First-principles data

At the DFT-HSE06 level, Ba2CuAgCd2S5 in Cm, #8 (+2.25% biaxial strain in (001), no Poisson relaxation) shows a calculated direct band gap of 1.872 eV, an E_strain of 8.531 meV atom⁻¹ and a mean in-plane stress σ∥ (positive = tensile) of 2.402 GPa.
According to DFT-HSE06, Zn2ScIn3O8 in R-3m, #166 has a calculated direct band gap of 3.519 eV.
According to DFT-PBEsol, NaSc2BiO6 in R3, #146 (at 8 GPa) has a calculated direct band gap of 2.000 eV.
According to DFT-HSE06, InAlAsP in P-4m2 has a calculated direct band gap of 1.776 eV.
According to DFT-HSE06, Zn3Ga2O6 in R3m, #160 has a calculated direct band gap of 2.803 eV.
According to DD-r2SCANH, InGaZnO4 in R3m, #160 has a calculated direct band gap of 4.021 eV. Experimentally, InGaZnO4 (R-3m) has a band gap of 3.5 eV (single crystal).
At the DD-RSH-CAM+SOC level, BaPb3Se4 in Cmmm, #65 shows a calculated direct band gap of 0.569 eV.
According to HSE06+D3(BJ), SrThBr6 in C2/m, #12 has a calculated direct band gap of 5.138 eV, a harmonic average of the effective mass of holes over crystal directions of 1.707 m_0, an isotropic shear modulus μ (Hill approximation) of 7.97 GPa, a Hill-averaged Young's modulus of 20.81 GPa and an isotropic Poisson ratio (VRH) of 0.305.